First-principles data

CsFeO2 (I-42d)
functional: PBEsol
bandwidth W of the frontier d manifold: 3.18 eV
magnitude of the largest tight-binding hopping matrix element of the frontier d bands: 0.566 eV
frontier d-level spread: 0.73 eV

CrO4Tl3 (P2_1), bands: r2scan
functional: r²SCAN
bandwidth W of the frontier d manifold: 0.44 eV
magnitude of the largest tight-binding hopping matrix element of the frontier d bands: 0.055 eV
dimensionality of the strong-hopping network: 1
frontier d-level spread: 0.03 eV

LiCr2O4 (Fd-3m)
functional: PBEsol
bandwidth W of the frontier d manifold: 2.03 eV
magnitude of the largest tight-binding hopping matrix element of the frontier d bands: 0.195 eV
frontier d-level spread: 0.01 eV

molybdenum(III) fluoride (R-3c), bands: r2scan
functional: r²SCAN
bandwidth W of the frontier d manifold: 1.38 eV
magnitude of the largest tight-binding hopping matrix element of the frontier d bands: 0.199 eV
frontier d-level spread: 0.08 eV

AgF3H (Pnma), bands: r2scan
functional: r²SCAN
bandwidth W of the frontier d manifold: 1.57 eV
magnitude of the largest tight-binding hopping matrix element of the frontier d bands: 0.190 eV
dimensionality of the strong-hopping network: 2
frontier d-level spread: 0.00 eV

TiCl3 (P-1), bands: r2scan
functional: r²SCAN
bandwidth W of the frontier d manifold: 0.89 eV
magnitude of the largest tight-binding hopping matrix element of the frontier d bands: 0.253 eV
frontier d-level spread: 0.11 eV

lithium hypomanganate (Pmn2_1), bands: r2scan
functional: r²SCAN
bandwidth W of the frontier d manifold: 0.35 eV
magnitude of the largest tight-binding hopping matrix element of the frontier d bands: 0.037 eV
frontier d-level spread: 0.01 eV

Co2O(SO4) (I41/amd), bands: r2scan
functional: r²SCAN
bandwidth W of the frontier d manifold: 3.57 eV
magnitude of the largest tight-binding hopping matrix element of the frontier d bands: 0.361 eV
frontier d-level spread: 1.89 eV